Simulation summary

When hexagonal Zr(0001)/fcc Al(111) is calculated with r2SCAN+rVV10, the work of separation is 3.22 J/m², the shortest distance across is 2.71 Å and the contact potential is 0.264 eV.
When Cmce FeSi2(110) on P-3m1 Mg3Nb6O11(10-10) is calculated with r2SCAN+rVV10, the work of separation is 2.33 J/m², the shortest distance across is 1.74 Å and the interface dipole is 1.17 eV.
When C2/c Y2SiO5(10-1) on Pnma Ca2GeO4(101) is calculated with r2SCAN+rVV10 with HSE06 band edges, the valence offset (film less substrate) is 0.449 eV and the conduction offset (film less substrate) is 1.56 eV.
When the AlPSb (25% Sb)/AlP heterojunction, coherently strained to (001)-oriented GaAs is calculated with HSE06 with spin–orbit coupling, the electron barrier from the first layer into the second is -0.198 eV, the hole barrier from the first layer into the second is 0.580 eV, the calculated first layer's gap is 1.50 eV and the calculated second layer's gap is 1.89 eV.
When rhombohedral Sb$_2$Te$_3$(0001)/monoclinic V$_2$O$_5$(001) is calculated with r2SCAN+rVV10, the work of separation is 0.405 J/m², the shortest distance across is 2.96 Å and the interface dipole is -2.72 eV.
When Ge3Te2Se in P3m1 is calculated with r2SCAN+rVV10, the net moment is 0.00 μB per atom.
When I41/amd TiO2(101) on P-3m1 SnSe2(0001) is calculated with r2SCAN+rVV10 with HSE06 band edges, the valence offset (film less substrate) is -1.95 eV and the conduction offset (film less substrate) is 0.373 eV.
When amorphous HfO$_2$ with a Cr$_3$Rh metal gate is calculated with r2SCAN with HSE06 band edges (remark: a learned potential made the glass; doubtful), the hole barrier is 3.87 eV.